| Compound | Symmetry | Method | Normalized volume derivative of the magnetic moment, (V/M)(dM/dV) | Modulus of hydrostatic compression [GPa] |
|---|---|---|---|---|
| Ba3CoN2F | P4/mmm | r2SCAN meta-GGA | 0.27 | 62.8 |
| RbTiI3 | P1, no. 1 | r2SCAN+U+rVV10 | 0.12 | 14.8 |
| MgCrTeO6 | P-31c, no. 163 | r2SCAN meta-GGA | 1.34 | 185 |
| SrVO3 | I4/mcm, no. 140 | r2SCAN+U | 0.96 | 174 |
| Fe5Pt4 | I4/mmm, no. 139 | r2SCAN meta-GGA | 0.39 | 207 |
| SrFe2AsP | I4mm, no. 107 | r2SCAN meta-GGA | 0.73 | 61.6 |
| MnNi9Sb2 | P4/mmm | r2SCAN meta-GGA | 1.28 | 183 |
| YFe2Si2 | I4/mmm, no. 139 | r2SCAN meta-GGA | 0.69 | 127 |
| FePd5As | P4/mmm, no. 123 | r2SCAN meta-GGA | 0.14 | 172 |
| ScZr2Co9 | R-3m, no. 166 | r2SCAN meta-GGA | 1.25 | 158 |
| TiMn5Co6 | Immm, no. 71 | r2SCAN meta-GGA | 0.44 | 194 |
| YScRu4 | F-43m, no. 216 | r2SCAN meta-GGA | 6.23 | 187 |
| Ti4AlSb | C2/m, no. 12 | r2SCAN meta-GGA | 3.02 | 123 |
| LaMn6Al6 | Imm2, no. 44 | r2SCAN meta-GGA | 0.95 | 78.5 |
| Ta2MnSi3 | P63/mmc, no. 194 | r2SCAN meta-GGA | 4.45 | 227 |
| GdRuC2 | Cmcm, no. 63 | r2SCAN meta-GGA | 0.09 | 171 |